DFT results

gaseous Si(iPr)3, name: triisopropylsilicon / ωB97M-V without VV10//ωB97X-D3(BJ) / μ: 0.68 D
gaseous Rh(C2H5)ClI(PF3) / ωB97X-D3(BJ) / dipole moment μ: 2.43 D
gaseous GeMeBr3, name: tribromo(methyl)germane / ωB97M-V without VV10//ωB97X-D3(BJ) / μ: 2.33 D
gaseous Mg(OSiMe3)2 / PBE0-D3(BJ) / electric dipole moment: 0.01 D / HOMO level: -7.55 eV / computed energy difference between the LUMO and the HOMO: 6.23 eV / zero-point vibrational energy: 604.2 kJ/mol / absolute entropy at 298 K (standard state): 593 J/(mol K) / harmonic ν̃ of the most intense IR band: 1103 1/cm
gaseous SbH2(OMe), name: dihydrido(methoxo)antimony / ωB97M-V without VV10//ωB97X-D3(BJ) / μ: 1.15 D
gaseous Y(C9H19N2)(C5Me5)2 (C9H19N2 has SMILES CCC(=NC(C)C)[N-]C(C)C), from the crystal with space group P21/c, 4 formula units per primitive cell / rev-vdW-DF2 / dipole moment μ: 1.52 D / mean r(Y–N): 2.368 Å / mean r(Y–C): 2.692 Å
gaseous TaEt / PBE0-D3(BJ) / electric dipole moment: 0.48 D / HOMO level: -4.72 eV / computed energy difference between the LUMO and the HOMO: 2.70 eV / zero-point vibrational energy: 161.3 kJ/mol / absolute entropy at 298 K (standard state): 328 J/(mol K) / harmonic ν̃ of the most intense IR band: 3039 1/cm
gaseous SiMe(NMe2)2, name: bis(dimethylamido)(methyl)silicon / ωB97M-V without VV10//ωB97X-D3(BJ) / μ: 0.94 D
gaseous ZrCl3(NH2) / PBE0-D3(BJ) / electric dipole moment: 2.80 D / HOMO level: -8.43 eV / computed energy difference between the LUMO and the HOMO: 6.22 eV / zero-point vibrational energy: 72.8 kJ/mol / absolute entropy at 298 K (standard state): 400 J/(mol K) / harmonic ν̃ of the most intense IR band: 472 1/cm
gaseous Pt(CH3O)Cl(CO)2 / ωB97X-D3(BJ) / dipole moment μ: 3.74 D
Zn + Zr system (two neutral atoms in free space), lowest electronic state found, positive when Zr carries the partial positive charge / scalar-relativistic r2SCAN / dipole moment function μ(R) at R = 1.3 Å: 4.45 D / dipole moment function μ(R) at R = 1.4 Å: 3.33 D / dipole moment function μ(R) at R = 1.5 Å: 2.41 D / dipole moment function μ(R) at R = 1.6 Å: 2.38 D / dipole moment function μ(R) at R = 1.8 Å: 1.99 D / dipole moment function μ(R) at R = 2 Å: 1.38 D
S + In system (two neutral atoms in free space), lowest electronic state found, positive when In carries the partial positive charge / scalar-relativistic r2SCAN / dipole moment function μ(R) at R = 0.7 Å: 0.23 D / dipole moment function μ(R) at R = 0.8 Å: 1.03 D / dipole moment function μ(R) at R = 0.9 Å: 0.76 D / dipole moment function μ(R) at R = 1 Å: 0.51 D / dipole moment function μ(R) at R = 1.1 Å: 0.39 D / dipole moment function μ(R) at R = 1.2 Å: 0.42 D